Computed values

[GGA-PBEsol] In2PSb in P3m1, trigonal: calculated Eg = 0.00 eV
[r2SCAN+D4] B4 magnesia(11-20) surface, slab thickness = 5.0 Å: IP = 5.59 eV [measured: MgO (Fm-3m): ionisation energy 9.1 eV (UPS)]
[GGA-PBEsol] Ga3As2Sb in C2, (100) surface, 6.2 Å film: IP = 4.97 eV
[HSE06+D3(BJ)] Ga2SiTe(11-20) surface in P3m1, trigonal, slab thickness = 6.2 Å: E_vac − E_CBM = 4.26 eV
[LDA (VWN)] AlCu in R-3m, rhombohedral, neutral Al(Cu) center, cell size N_atoms = 32: density of states within about 0.4 eV of the Fermi energy = 0.314 states/eV per atom
[GGA-PBE] FeNi2O4 in I41/amd, tetragonal (remark: doubtful): density of states within about 0.4 eV of the Fermi energy = 0.813 states/eV per atom
[GGA-PBEsol] Sr2ZrTiO6 in I4/m, (100) surface, 5.6 Å film: E_surf = 1.01 J/m^2
[MACE-MPA-0 (machine-learned potential)] Mg3ZnO4 in R-3m, rhombohedral, neutral V(Mg) center (site 2 of 2), 32-atom supercell, elemental reference states: defect formation energy = 6.42 eV
[GGA-PBE] MgCd2O3 in Cm (remark: doubtful: it includes the strain energy of another functional's geometry): formation energy per atom = -1.42 eV per atom
[DFT-LDA] CoFe, (100) film, thickness of about 8 Å, with substitution of the outermost Fe by Mn: electron work function = 3.85 eV
[PBE+D3(BJ)] ZIS, Al(Zn) center in a sheet, biaxially strained in plane by +1.2%, doped at 1 in 4 (remark: doubtful): electron work function = 3.84 eV
[PET-OMat-S (machine-learned potential)] GeSi2C2Sn in P3m1, trigonal, P(Si) center (next to 4 C), 1 out of 8: substitution energy E_sub = 1.46 eV
[GGA-PBEsol] double perovskite barium magnesium tungstate in Fm-3m, cubic, neutral V(O) center, 30-atom supercell, elemental reference states: defect formation energy = 6.25 eV
[PET-OMat-S (machine-learned potential)] WMoSi4(110) surface in P4/mmm, tetragonal, slab thickness = 4.5 Å: E_surf = 2.03 J/m^2
[GGA-PBE] HAl5O8 in P63mc, neutral O vacancy (site 3 of 4), 28-atom cell, from the pure elements: defect formation energy = 6.68 eV
[r2SCAN+rVV10] orthorhombic molybdenum(VI) oxide, sheet, 2 layers thick: conduction-band effective mass = 0.66 m_0